| Compound | Case | Method | Remark | Result |
|---|---|---|---|---|
| H interstitial close to the Si(110)/SiO₂ interface | 0.3 Å into the Si from interface 1, bonded to 1 Si at charge +1, bonded to 1 Si at charge -1 | HSE06 | one site in one model; its rebonding leaves an atom further out short of a bond; this method missed its lab check | a_iso (29Si, atom with the most spin, q = 0) -341.7 MHz |
| missing C atom near the SiO₂/4H-SiC(1-100) interface | 2.0 Å into the 4H-SiC from interface 1, at a site bonded to 4 Si | HSE06 | one site in one model; this method missed its lab check | a_iso (29Si, atom with the most spin, q = -1) -338.8 MHz |